When CaRu2GeC (Cmcm) is calculated with r²SCAN, the λ_dip (reflectance) is 520 nm and the dip reflectance is 42 %.
When Ba2PdZn3Ge4 (P-4m2) is calculated with r²SCAN, the λ_dip (reflectance) is 660 nm and the dip reflectance is 45 %.
When GdPaRu2 (P4/mmm) is calculated with r²SCAN, the λ_dip (reflectance) is 620 nm and the dip reflectance is 51 %.
We ran r²SCAN on Sr2Ag5Ga2 (P4/mmm) and found that its λ_dip (reflectance) is 660 nm and its dip reflectance is 59 %.
When Ca2Cu3 (Immm) is calculated with r²SCAN, the λ_dip (reflectance) is 440 nm and the dip reflectance is 49 %.
We ran r²SCAN on TaMnCoIr (Pmmm) and found that its λ_dip (reflectance) is 600 nm and its dip reflectance is 49 %.
We ran r²SCAN on Ta7B4C4 (Immm) and found that its λ_dip (reflectance) is 720 nm and its dip reflectance is 52 %.
When Sc3PSe2 (Immm) is calculated with r²SCAN, the λ_dip (reflectance) is 600 nm and the dip reflectance is 18 %.
We ran r²SCAN on Ba6IrPt2 (R-3) and found that its λ_dip (reflectance) is 470 nm and its dip reflectance is 26 %.
When CaLa3Pt8 (R3m) is calculated with r²SCAN, the λ_dip (reflectance) is 490 nm and the dip reflectance is 49 %.
We ran r²SCAN on Ti2Co3Ni3 (Pmmm) and found that its λ_dip (reflectance) is 480 nm and its dip reflectance is 62 %.
We ran r²SCAN on Ti2MoZn (P4/mmm) and found that its λ_dip (reflectance) is 570 nm and its dip reflectance is 51 %.
When CaLaRh2As2 (Imm2) is calculated with r²SCAN, the λ_dip (reflectance) is 700 nm and the dip reflectance is 50 %.
When Sc2TiSnC (P4/mmm) is calculated with r²SCAN, the λ_dip (reflectance) is 480 nm and the dip reflectance is 44 %.
When Li2PaPt2 (R-3m) is calculated with r²SCAN, the λ_dip (reflectance) is 610 nm and the dip reflectance is 48 %.
We ran r²SCAN on CaPd3O4 (Pm-3n) and found that its λ_dip (reflectance) is 540 nm and its dip reflectance is 31 %.
When MnFe2Ru (F-43m) is calculated with r²SCAN, the λ_dip (reflectance) is 410 nm and the dip reflectance is 58 %.
When YTiNi (P4/nmm) is calculated with r²SCAN, the λ_dip (reflectance) is 460 nm and the dip reflectance is 45 %.
We ran r²SCAN on V4Mn5Al (P4/mmm) and found that its λ_dip (reflectance) is 470 nm and its dip reflectance is 46 %.
We ran r²SCAN on ScCoAl3 (Pnma) and found that its λ_dip (reflectance) is 670 nm and its dip reflectance is 43 %.
When MgMoFe4 (F-43m) is calculated with r²SCAN, the λ_dip (reflectance) is 650 nm and the dip reflectance is 53 %.
We ran r²SCAN on BiPd2O4 (P-1) and found that its λ_dip (reflectance) is 420 nm and its dip reflectance is 28 %.
We ran r²SCAN on SrPt2Al2 (I4/mmm) and found that its λ_dip (reflectance) is 400 nm and its dip reflectance is 36 %.
We ran r²SCAN on LaNi2Bi2 (P4/nmm) and found that its λ_dip (reflectance) is 440 nm and its dip reflectance is 41 %.